SnCu₂Cl₆ (R3), 2D sheet, 4 layers thick / rVV10 (remark: doubtful) / electron affinity: 5.82 eV
Ruddlesden–Popper dipotassium nickel tetrafluoride, (001) face, slab thickness = 19.4 Å / r²SCAN (remark: not the ground state) / electron affinity: 1.86 eV
AuCsSe₃ (C2/c), (010) face, slab thickness = 13.1 Å / HISS / electron affinity: 3.38 eV
ScKSe₂ (R3m), (112̄0) face, slab thickness = 13.8 Å / optB88-vdW / electron affinity: 3.03 eV